Simulation summary

G0W0@ωB97X-D3(BJ)//ωB97X-D3(BJ) predicts that gaseous ClO2F (name: fluorodioxochlorine) (remark: not checked against measurements) has an ionization energy of occupied level 9, counted from the highest, degenerate levels grouped of 20.5 eV, an ionization energy of occupied level 10, counted from the highest, degenerate levels grouped of 24.5 eV, an ionization energy of occupied level 11, counted from the highest, degenerate levels grouped of 34.1 eV, an ionization energy of occupied level 12, counted from the highest, degenerate levels grouped of 36.7 eV and an ionization energy of occupied level 13, counted from the highest, degenerate levels grouped of 39.5 eV.